DFT results

the reaction Cu(acac)2* + O* → Cu(acac)* + CH3C(O)2CHC(CH3)O* on Cu(111), acac: acetylacetonate / optB88-vdW//rev-vdW-DF2 (remark: the same calculation in rev-vdW-DF2 missed its lab check; the saddle is only one stage's, and another may be higher; DFT didn't follow the whole path) / activation barrier from the separately adsorbed reactants 0.85 eV
hydroxylated monoclinic HfO2(-111), with 2.3 terminal OH and 2.3 bridging OH per nm², C atom (bonded to 2 H, O and C) of intact adsorbed SiMe3(OEt), coverage 0.76 per nm² / HSE06 ΔSCF on r2SCAN+rVV10 geometries (remark: its lab check passed, but had no case like this) / core-level C 1s binding energy (from the vacuum level of the adsorbate-free surface, calibrated to one measured line) 291.71 eV
amorphous In-Ga-Zn oxide (In:Ga:Zn = 3:2:1), In atom (neighbours O at 2.08, 2.16, 2.20, 2.25, 2.26 and 2.30 Å; nearest metal In at 3.09 Å; 4.39 Å from the defect) at an O vacancy holding two H (charge +1; as H2; the missing O was bonded to 2 In, 1 Ga and 1 Zn; nearest metals Ga at 2.0 Å, Zn at 2.6 Å, In at 2.8 Å, In at 3.1 Å and In at 3.6 Å) / LAK on r2SCAN geometries (remark: not checked against measurements; a learned potential made the glass; it may ionize in a larger cell; the isotropic part lacks core polarization; this form is never the stable one in HSE06) / isotropic ¹¹⁵In hyperfine coupling 43.8 MHz / principal ¹¹⁵In hyperfine value (smallest in size) 42.4 MHz / principal ¹¹⁵In hyperfine value (middle in size) 42.8 MHz / principal ¹¹⁵In hyperfine value (largest in size) 46.1 MHz
LiNbO$_3$ (R3c), LiNbO$_3$-type, uniaxial compression along [10$\bar{1}$0], other stress components relaxed / DFT (r2SCAN) / true compressive stress (at 12% compressive strain) 27.7 GPa / true compressive stress (at 14% compressive strain) 33.1 GPa / true compressive stress (at 16% compressive strain) 38.9 GPa
amorphous In-Ga-Zn oxide (In:Ga:Zn = 10:1:1), Zn atom (bonded to 4 O; to 5 O without the defect; 2.43 Å from the defect) at an O vacancy holding one H (charge +1; as H on metal; the missing O was bonded to 3 In and 1 Zn; nearest metals In at 2.1 Å, In at 2.2 Å, Zn at 2.4 Å, In at 2.8 Å and In at 3.4 Å) / DFT (r2SCAN) (remark: such values missed their lab check; a learned potential made the glass) / quadrupole coupling C_Q of ⁶⁷Zn 29.8 MHz / field-gradient asymmetry η 0.17
unsupported (001) thin film of β-phase (C2/m) Ga$_2$O$_3$ with a thickness of 6 cation layers, indexed on a 12.2 × 3.0 × 5.8 Å cell, 2×1 cell, with 1 × (3 O replaced by 2 N) on each face per 37 Å² cell / r2SCAN+rVV10 (remark: not checked against measurements) / mean bond length of N bound to 3 cations (at the surface) 1.88 Å / mean Bader charge of N bound to 3 cations (at the surface) -1.48 e / mean bond length of O bound to 2 cations (at the surface) 1.83 Å / mean Bader charge of O bound to 2 cations (at the surface) -1.20 e / mean bond length of O bound to 3 cations (at the surface) 1.92 Å / mean Bader charge of O bound to 3 cations (at the surface) -1.30 e
H-elimination step cyclo[C(CHC)CCHCHCH]* → cyclo[C(CHC)CCCHCH]* + H* on an Ru(0001) slab / optB88-vdW//rev-vdW-DF2 (remark: the same calculation in rev-vdW-DF2 missed its lab check) / activation barrier from the adsorbed reactant 0.71 eV
wurtzite CdS (P6$_3$mc), interstitial magnesium atom (Mg$_{\mathrm{i}}$) / DD-RSH-CAM / distance from the Mg atom to its nearest neighbour, S (charge +2) 2.58 Å